DFT results

Ni21Er2B6 (space group Fm-3m) was studied in DFT-r2SCAN (remark: 4f moments left out), where its net magnetic moment equals 0.03 μB/atom.

Co2ZnS4 (space group Fd-3m) was studied in DFT-r2SCAN, where its net magnetic moment equals 0.00 μB/atom.

V4Ti2O9 (space group C2/c) was studied in r²SCAN+U+rVV10 (remark: the magnetic order is undecided), where its net magnetic moment equals 0.00 μB/atom.

Within revTPSS, Hf3Ge (space group P42/n) is found to have a net magnetic moment of 0.00 μB/atom.